DFT results

compound, case, theory, shortest N-Nb bond length between adsorbate and surface [angstrom]
adsorbed N atom on the bare (110) surface of niobium, adsorbate loading of 0.81 per nm², vdW-DF2, 2.06